First-principles data

| Formula | Symmetry | Case | Theory | Result |
|---|---|---|---|---|
| ordered AlAs0.5P0.5 | P3m1, trigonal | in the Ga2AsP lattice | DFT (PBEsol) | effective mass of electrons 0.32 m_0 |
| Zr2CS MAX phase | P6_3/mmc, hexagonal | - | DFT (PBE) | electronic density of states near the Fermi level (within about 0.2 eV) 0.195 states/eV per atom |